Crystal	Symmetry	System	Theory	Remark	CBM effective mass [m_e]	experiment
ScSi2TaO8	I-4m2	-	GGA-PBE	-	1.82	-
ordered MoS0.5Te1.5	Imm2, orthorhombic	+0.5% equibiaxial strain in (010)	r²SCAN+rVV10	-	0.61	-
ordered Hf0.25Zr0.75O2	Immm, orthorhombic	-	BLYP	doubtful	0.87	-
Bi2SSeTe	R3m, rhombohedral	-	r²SCAN+D4	doubtful	0.18	-
B6Sb	R-3m, rhombohedral	-	GGA-PBE	-	0.22	-
ilmenite NaSbO3	R-3	-	GGA-PBE	-	0.40	-
ordered Sn0.5Si0.5O2	I41md, tetragonal	ε_biax = +2.4% in the (001) plane, all other strains zero	r²SCAN+rVV10	-	0.28	-
MoSe3TeW	P3m1, trigonal	ε_biax = -3.6% in the (0001) plane, all other strains zero	PBE+D3(BJ)	-	0.42	-
YScAlN3	P3m1	-	LDA	doubtful: the gap is so narrow that the bands may be inverted	0.28	-
ordered Mg0.75Hg0.25O	Cmmm, orthorhombic	-	LDA	-	0.21	-
indium gallium zinc oxide (InGaZnO4)	R3m, rhombohedral	-	GGA-PBEsol	-	0.19	InGaZnO4 (amorphous): electron mass 0.34 m_e
Mg2ZnO3	P-3m1	+1% biaxial strain in the (11-20) plane, other dimensions held	PBEsol+D3	-	0.30	-